Calculated properties

formula & space group & system & method & average volume per atom [Å^3/atom] \\
\hline
orthorhombic Zr2Al3 & Fdd2, #43 & -3% (001) biaxial strain & MS-B86bl & 18.0 \\